First-principles data

CuCl2(001), top Cu atom (originally bonded to 4 Cl) carrying 1 acac (the surface has 1 Cl fewer), 1.67 nm² cell by r2SCAN+rVV10 (remark: a lower magnetic state may exist) => atomic charge of Cu from Bader analysis 1.12 e, sum of the Bader charges of the ligands -0.49 e, Δz of the Cu atom (positive outward) 1.74 Å, minimum Cu-surface bond length 2.26 Å, remaining surface coordination of the Cu atom, ligands excluded 2
B-O₅Ta₂, point defect Cu_Ta by DFT-r2SCAN => net atomic charge of Cu from Bader analysis, defect charge state +3 1.45 e, net atomic charge of Cu from Bader analysis, defect charge state +1 1.36 e, net atomic charge of Cu from Bader analysis, defect charge state -2 1.56 e, net atomic charge of Cu from Bader analysis, defect charge state -3 1.34 e, net atomic charge of Cu from Bader analysis, defect charge state -4 1.00 e